DFT results

compound  symmetry  functional  result
LiNpO6As  P-1  r2SCAN+U  electric field gradient (EFG) Vzz at lithium nuclei -0.081 ×10²¹ V/m²; quadrupole asymmetry parameter for lithium 0.94; Li quadrupolar coupling magnitude 0.078 MHz; position of the highest-frequency peak in the lithium NQR spectrum 0.044 MHz; electric field gradient (EFG) Vzz at arsenic nuclei -1.35 ×10²¹ V/m²; quadrupole asymmetry parameter for arsenic 0.10
SrNi3C4O12  R32  r2SCAN+U  electric field gradient (EFG) Vzz at strontium nuclei -5.32 ×10²¹ V/m²; quadrupole asymmetry parameter for strontium 0.00; Sr quadrupolar coupling magnitude 39.2 MHz; position of the highest-frequency peak in the strontium NQR spectrum 6.54 MHz; electric field gradient (EFG) Vzz at nickel nuclei 1.09 ×10²¹ V/m²; quadrupole asymmetry parameter for nickel 0.04
KAc5S8  I-4  r2SCAN+rVV10  electric field gradient (EFG) Vzz at potassium nuclei 0.94 ×10²¹ V/m²; quadrupole asymmetry parameter for potassium 0.00; K quadrupolar coupling magnitude 1.37 MHz; position of the highest-frequency peak in the potassium NQR spectrum 0.687 MHz
Sn2CuMg3Y3  P-62m  DFT-r2SCAN  electric field gradient (EFG) Vzz at yttrium nuclei -2.63 ×10²¹ V/m²; quadrupole asymmetry parameter for yttrium 0.37; electric field gradient (EFG) Vzz at magnesium nuclei -0.64 ×10²¹ V/m²; quadrupole asymmetry parameter for magnesium 0.76; Mg quadrupolar coupling magnitude 3.08 MHz; position of the highest-frequency peak in the magnesium NQR spectrum 0.848 MHz
Pt12Mn3Ta  P4/mmm  DFT-r2SCAN  electric field gradient (EFG) Vzz at tantalum nuclei -2.57 ×10²¹ V/m²; quadrupole asymmetry parameter for tantalum 0.00; Ta quadrupolar coupling magnitude 197 MHz; position of the highest-frequency peak in the tantalum NQR spectrum 42.2 MHz
TlSb2Cl7  P-1  r2SCAN+rVV10  electric field gradient (EFG) Vzz at thallium nuclei 4.06 ×10²¹ V/m²; quadrupole asymmetry parameter for thallium 1
PtY2B10  Pbam  DFT-r2SCAN  electric field gradient (EFG) Vzz at yttrium nuclei -1.12 ×10²¹ V/m²; quadrupole asymmetry parameter for yttrium 0.58
Mg23Th6  Fm-3m  DFT-r2SCAN  electric field gradient (EFG) Vzz at thorium nuclei 19.4 ×10²¹ V/m²; quadrupole asymmetry parameter for thorium 0.00; Th quadrupolar coupling magnitude 1460 MHz; position of the highest-frequency peak in the thorium NQR spectrum 438 MHz
Sn2Pd8P  C2/m  DFT-r2SCAN  electric field gradient (EFG) Vzz at tin nuclei -8.59 ×10²¹ V/m²; quadrupole asymmetry parameter for tin 0.27; electric field gradient (EFG) Vzz at phosphorus nuclei 5.31 ×10²¹ V/m²; quadrupole asymmetry parameter for phosphorus 0.33
AuCuCa4N2  Amm2  DFT-r2SCAN  electric field gradient (EFG) Vzz at copper nuclei -2.95 ×10²¹ V/m²; quadrupole asymmetry parameter for copper 0.71; Cu quadrupolar coupling magnitude 15.7 MHz; position of the highest-frequency peak in the copper NQR spectrum 8.50 MHz
Rb2YbP2O7  C2/c  DFT-r2SCAN  electric field gradient (EFG) Vzz at rubidium nuclei -3.82 ×10²¹ V/m²; quadrupole asymmetry parameter for rubidium 0.43; Rb quadrupolar coupling magnitude 12.3 MHz; position of the highest-frequency peak in the rubidium NQR spectrum 6.35 MHz; electric field gradient (EFG) Vzz at phosphorus nuclei 6.56 ×10²¹ V/m²; quadrupole asymmetry parameter for phosphorus 0.08
VAcCeN4  Cmcm  DFT-r2SCAN  electric field gradient (EFG) Vzz at actinium nuclei -12.6 ×10²¹ V/m²; quadrupole asymmetry parameter for actinium 0.87; electric field gradient (EFG) Vzz at vanadium nuclei 6.22 ×10²¹ V/m²; quadrupole asymmetry parameter for vanadium 0.11; V quadrupolar coupling magnitude 7.82 MHz; position of the highest-frequency peak in the vanadium NQR spectrum 1.67 MHz
Ga2TaHf2  P4/mbm  DFT-r2SCAN  electric field gradient (EFG) Vzz at hafnium nuclei 1.63 ×10²¹ V/m²; quadrupole asymmetry parameter for hafnium 0.57; Hf quadrupolar coupling magnitude 133 MHz; position of the highest-frequency peak in the hafnium NQR spectrum 27.5 MHz; electric field gradient (EFG) Vzz at tantalum nuclei 12.7 ×10²¹ V/m²; quadrupole asymmetry parameter for tantalum 0.00
Cs2Li2HfSe4  C222  r2SCAN+rVV10  electric field gradient (EFG) Vzz at cesium nuclei -3.39 ×10²¹ V/m²; quadrupole asymmetry parameter for cesium 0.73; Cs quadrupolar coupling magnitude 0.281 MHz; position of the highest-frequency peak in the cesium NQR spectrum 0.057 MHz; electric field gradient (EFG) Vzz at hafnium nuclei 3.75 ×10²¹ V/m²; quadrupole asymmetry parameter for hafnium 0.08
Y2Pt9Al  Cmmm  DFT-r2SCAN  electric field gradient (EFG) Vzz at yttrium nuclei 10.7 ×10²¹ V/m²; quadrupole asymmetry parameter for yttrium 0.09; electric field gradient (EFG) Vzz at aluminum nuclei 3.55 ×10²¹ V/m²; quadrupole asymmetry parameter for aluminum 0.51; Al quadrupolar coupling magnitude 12.6 MHz; position of the highest-frequency peak in the aluminum NQR spectrum 3.61 MHz
C5H9Cl2O3V  C2/c  r2SCAN+rVV10  electric field gradient (EFG) Vzz at vanadium nuclei -6.36 ×10²¹ V/m²; quadrupole asymmetry parameter for vanadium 0.99; V quadrupolar coupling magnitude 8.00 MHz; position of the highest-frequency peak in the vanadium NQR spectrum 1.53 MHz